crystal; space group; system; functional; remark; result
borophosphosilicate glass with three B and two P to 14 Si (modelled as Si28B6P4O75); -; reaction B-O + HCl → B-Cl + H-O of one molecule with one B-O bond, at one 1.35 Å bond picked as typical, with the attacked B bonded to 3 O, and the leaving O to 1 B and 1 Si at an angle of 142° to the bond; r²SCAN+rVV10; "this method missed its lab check on reaction energies; the glass is a bond-switching model"; E(product) − E(empty glass) − E(free molecule) 0.49 eV
e + AlBr3(pyridine) → AlBr3⁻ + pyridine (dissociative attachment, gas phase); -; py: pyridine; ωB97M-V//ωB97X-D3(BJ); not checked against measurements; reaction threshold energy from thermochemistry at 0 K 0.27 eV
silanol-terminated SiO2 (α-cristobalite, (101) face) with 4.9 single ≡Si–OH sites per nm²; -; "O atom (in a molecule with no bond to the surface; bonded to H and C; donating an H bond to O) of intact adsorbed tBuCOOH, at a coverage of 0.61/nm²"; HSE06 ΔSCF on r²SCAN+rVV10 geometries; not checked against measurements; core-level O 1s binding-energy shift (relative to O bonded to H and C in gaseous tBuCOOH) -0.46 eV
bare Mo(110); -; "C atom (in C2H6Al; bonded to 3 H and Al, and to Mo of the surface) of the adsorbed product of the step AlMe3 → AlMe2* + Me*, coverage 0.89 per nm²"; RPBE ΔSCF on r²SCAN+rVV10 geometries; "its lab check passed, but had no case like this; the product may have lower forms"; binding energy Eb of the carbon 1s level with respect to the Fermi energy after calibration to one experimental line 283.51 eV
IGZO (InGaZnO4); P2/m, monoclinic; vacancy on the Ga sublattice, ordered cation arrangement, net magnetization 0 μB (q = -1), 1 μB (q = -2), local-minimum rather than ground-state structure for q = -1; HISS; "one charge is never the lowest (negative U); the same atoms are lower as another defect; a lower electronic state was found; the carrier changes its orbital on the way; one charge would lose its carrier to a band; such barriers missed their lab check, and real ones can be far lower"; "height of the crossing point above the initial-state minimum in the configuration coordinate diagram, hole capture at q = -2 0.52 eV; nonradiative hole capture barrier in the Marcus approximation, charge state -2 before capture 0.41 eV"
single Ru adatom on Cu(111) with Sb in a quarter of its top layer; -; -; transition-state theory on r²SCAN+rVV10; "not checked against measurements; the adatom is metastable, as it's lower once it enters or rearranges the surface; the added element's arrangement is assumed; the prefactor is assumed, and may be tenfold off"; "surface exchange rate per path for the adatom at 25 °C 0.020 s⁻¹; surface exchange rate per path for the adatom at 100 °C 13 s⁻¹; surface exchange rate per path for the adatom at 250 °C 23000 s⁻¹; surface exchange rate per path for the adatom at 400 °C 1.4e+06 s⁻¹"
wurtzite AlN with Gd on 33.3% of the cation sites; -; stress-free, one quasi-random Al32Gd16N48 cell, lowest unconstrained path found for polarization reversal in 48 formula units; DFT (PBEsol); not checked against measurements; transition-state energy for polarization switching, relative to the initial polar state 26.8 meV per formula unit
gaseous GeF3Cl; -; name: chlorotrifluorogermane; binary-encounter-Bethe (BEB) theory on Hartree-Fock orbitals with an ωB97M-V threshold; not checked against measurements; "ionization rate constant Kiz for Maxwellian electrons at Te = 2 eV 3.4e-17 m³/s; ionization rate constant Kiz for Maxwellian electrons at Te = 3 eV 4.7e-16 m³/s; ionization rate constant Kiz for Maxwellian electrons at Te = 5 eV 4.8e-15 m³/s; ionization rate constant Kiz for Maxwellian electrons at Te = 10 eV 3.5e-14 m³/s"
Ta at the coincidence interface of Cu(111) with N-terminated TiN(111); -; one solute atom per 0.66 nm², matched at 4:3 surface cells, rotated by 30°, TiN strained by -2.4% and -2.4%; DFT (r2SCAN); "not checked against measurements; an idealized interface, with no sites tried inside the TiN; the two sides sheared, so it depends on the coverage"; E_seg^FS, solute from a bulk substitutional site in Cu to the TiN fracture surface (negative = binding) -3.43 eV
Rh(C2H4)2Cp adsorbed on Rh(111) precovered with 5.1 O per nm²; -; slab area 1.57 × 10⁻¹⁴ cm² per cell; RPBE//rev-vdW-DF2; the same calculation in rev-vdW-DF2 missed its lab check on clean surfaces; "formation energy (against Rh(C2H4)2Cp(g)) -0.02 eV; coverage-induced change in adsorption energy from the clean surface (positive if weaker) -0.29 eV"
the aqueous half-reaction [CrO2Cl2(H2O)2] + 3 H⁺ + 3 e⁻ ⇌ [CrCl2(OH)(H2O)3]; -; -; r²SCAN-D4/SMD//B3LYP-D4 with no outer waters; "the same calculation in ωB97M-V/SMD missed its lab check; the method's mean absolute error on like measurements is 0.26 V"; standard-state reduction potential referenced to SHE 1.12 V
diamond cubic silicon; Fd-3m, cubic; interstitial Nb, charge +2, spin 3/2, about Td symmetry, nucleus: Si with 4 Si at 2.35 to 2.44 Å and 1 Nb at 2.79 Å, 2.79 Å from the atom with the most spin, mean of 6 alike; hybrid DFT (HSE06); sensitive to the k-mesh; "spin-up minus spin-down electron count in the atom's Voronoi cell 0.128 electrons; s contribution to the site's PAW-sphere spin magnetisation 0.001 electrons; p-orbital spin population in the atom's PAW sphere 0.040 electrons; d-projected spin magnetization within the atom's PAW sphere 0.001 electrons"